Computed values

Compound, Space group, Functional, Result
Rb₂CeAg₂Se₄, C2/m, r2SCAN+rVV10, me* along b 8.9 m0
La₆Ni₂Al, Immm, DFT (r2SCAN), ε2 at 3 eV excluding the intraband (Drude) term 12; ε2 at 5 eV excluding the intraband (Drude) term 5.1
BeCl₂·4H₂O, P2₁/c, r2SCAN+rVV10, electron effective mass 0.47 m0
ScPdPtSn, F-43m, DFT (r2SCAN), shear modulus μ 31.0 GPa; modulus of elasticity 87.0 GPa; Poisson coefficient 0.40; density 11 g/cm3; K 150 GPa; universal anisotropy factor AU 4.8